{"formula": "Tl4RbBr2Cl3", "sg": "Immm", "xc": "r2SCAN+rVV10 shifted to the HSE06 gap", "static index of refraction (electronic only)": 2.03, "clamped-ion dielectric permittivity ε(∞)": 4.13, "n at 589 nm": 2.12, "long-wavelength birefringence": 0.026, "birefringence at 589 nm": 0.037, "V-number": 15}
{"formula": "UZnCsTe3", "sg": "Cmcm", "xc": "r2SCAN+rVV10 shifted to the HSE06 gap", "static index of refraction (electronic only)": 2.56, "clamped-ion dielectric permittivity ε(∞)": 6.54, "n at 589 nm": 2.67, "long-wavelength birefringence": 0.373, "birefringence at 589 nm": 1.095, "photon energy hν at the 1 per micron onset of direct absorption [eV]": 1.29}
{"formula": "Zr(PO4)F", "sg": "C2/c", "xc": "r2SCAN shifted to the HSE06 gap", "static index of refraction (electronic only)": 1.68, "clamped-ion dielectric permittivity ε(∞)": 2.82, "n at 589 nm": 1.70, "long-wavelength birefringence": 0.092, "birefringence at 589 nm": 0.101, "V-number": 47}
{"formula": "MnUO4 (manganese uranate)", "sg": "Cmmm", "xc": "r2SCAN+U shifted to the HSE06 gap", "static index of refraction (electronic only)": 2.34, "clamped-ion dielectric permittivity ε(∞)": 5.50, "n at 589 nm": 2.85, "long-wavelength birefringence": 0.145, "birefringence at 589 nm": 0.575, "photon energy hν at the 1 per micron onset of direct absorption [eV]": 2.01}